Calculated properties

Task: estimate the RPBE result for an In-for-Hg substitution in Cd2HgS2Se in P3m1 (1-in-4 replacement) (remark: doubtful).
Answer: substitutional energy -0.2 eV

Task: estimate the DFT (PBEsol) result for a Ti-for-Sc substitution in Sc2AlN3 in Immm (1-in-10 replacement).
Answer: cell parameter a 3.044 Å, cell length b 4.391 Å, c 9.120 Å, mean distance between the dopant and its 6 nearest neighbours 2.125 Å and relative variation of the volume per atom -1.578 %

Q: What does DFT (PBEsol) give for a (10-10) slab of Al5GaAs6 in P31m (t_film = 18.2 Å)?
A: The conduction band minimum below the vacuum level is 4.0 eV.

Task: estimate the r2SCAN+rVV10 result for a neutral vacancy on the Ge sublattice in GeSb2Se4 in R-3m (supercell size: 28 atoms, reference: pure elements) (remark: doubtful: it includes the strain energy of another functional's geometry).
Answer: formation energy E_f 0.5 eV

Q: What does DFT (PBEsol) give for the (11-20) surface of ScIn2GaN4 in R-3m (8.0 Å film)?
A: The mean NN distance is 2.129 Å, the height difference between the highest and lowest nuclei in the film is 6.468 Å and the minimum distance between any two atoms is 1.992 Å.

Q: What does DFT (PBEsol) give for Li2Ag3Au3 in P-6m2?
A: The DOS near EF (about ±0.4 eV) is 0.267 states/eV per atom.

Task: estimate the PBE+D3 result for a (10-10) slab of wurtzite cadmium telluride (t_film = 4.0 Å).
Answer: IP 5.3 eV
In experiments on CdTe (phase not stated), the ionisation energy is 5.78 eV (p-type, quoted as hole affinity).

Q: What does DFT (PBEsol) give for the (010) surface of In2GaAs3 in Imm2 (12.6 Å film)?
A: The conduction band minimum below the vacuum level is 4.3 eV.

Q: What does DFT (PBE) give for neutral Se on the S site (next to 3 Cd and 3 Pb) in Pb2CdS2Se in P3m1 (24-atom simulation cell)?
A: The mean radial displacement of the defect's first coordination shell (positive outward) is 0.048 Å and the max. displacement of host atoms is 0.067 Å.

Q: What does DFT (PBE) give for a (010) slab of Sc2Sb2SeTe5 in Cm (t_film = 8.0 Å)?
A: The IP is 4.8 eV.

Task: estimate the Stillinger-Weber (force field) result for Zn2CdSSe2 in P1.
Answer: Hill-averaged shear modulus GH 33.37 GPa, aggregate Young's modulus Y (VRH) 86.26 GPa, ω_max(Γ) of the simulation cell 436.3 cm-1, E_mix (ref. Cd3SSe2 and Zn3SSe2, both R3) 12.42 meV/atom, ν_VRH 0.292 and speed of sound (longitudinal, polycrystalline) 4.707 km s⁻¹

Q: What does DFT-LDA give for Os2P2NCl in Pc?
A: The minimum distance between any two atoms is 1.831 Å.

Task: estimate the DFT (PBE) result for a (101) slab of BaMn2P2 in I4/mmm (t_film = 10.9 Å).
Answer: DOS near EF (about ±0.2 eV) 0.696 states/eV per atom, spin polarisation near the Fermi level -35.74 % and largest atomic spin magnetic moment 2.895 μB

Q: What does rVV10 give for a sheet of InGaS2 in P63mc (2 layers)?
A: The cleavage energy Ecl is 0.3 J m⁻².

Task: estimate the PET-MAD-S 1.6 (machine-learned potential) result for WMoGeSi3 in Amm2.
Answer: volume 14 A^3/atom

Q: What does PBE0@PBE give for a (11-20) slab of SrPbCl4 in R-3m (t_film = 10.0 Å)?
A: The theoretical minimum direct band gap is 6.001 eV.

Task: estimate the r2SCAN meta-GGA result for an Al-for-Zn substitution (next to 3 S and 1 Se) in Zn2SeS in P3m1 (1-in-16 replacement).
Answer: cell parameter a 3.925 Å, c 12.82 Å, mean distance between the dopant and its 4 nearest neighbours 2.349 Å and relative variation of the volume per atom 1.119 %

Task: estimate the WC result for a neutral vacancy on the P sublattice (site 4 of 4) in Ga5AlP4As2 in P3m1 (36-atom simulation cell) (remark: doubtful).
Answer: total spin moment per cell 0.250 μB and largest atomic spin magnetic moment 0.022 μB

Q: What does DFT-LDA give for a neutral vacancy on the O sublattice in H2MnO2 in C2/m (supercell size: 30 atoms, reference: pure elements) (remark: doubtful: it includes the strain energy of another functional's geometry)?
A: The formation energy E_f is 4.1 eV.

Task: estimate the DFT (PBEsol) result for CeP in Fm-3m.
Answer: cell parameter a 5.711 Å
Experimentally, CeP (Fm-3m) has a = 5.909 Å (NaCl type).

Q: What does r2SCAN+rVV10 give for the (110) surface of zinc-blende SiGe in F-43m (5.9 Å film, hydrogen-capped)?
A: The conduction band minimum below the vacuum level is 3.1 eV.

Task: estimate the DFT (PBEsol) result for Si substituting for Al (4-fold site) in RuCuAl4 in R-3m (1 in 16).
Answer: cell parameter a 4.068 Å, c 20.18 Å, mean distance between the dopant and its 4 nearest neighbours 2.436 Å and relative variation of the volume per atom -1.071 %

Q: What does DFT (PBEsol) give for neutral Ni on the Al site in CsCl-type nickel monoaluminide (supercell of 32 atoms, under nickel-rich conditions)?
A: The formation energy E_f is -0.3 eV.

Q: What does DFT (PBEsol) give for a (11-20) slab of Y2CoAgBi2 in R3m (t_film = 9.3 Å)?
A: The surface energy σ is 1.1 J m⁻².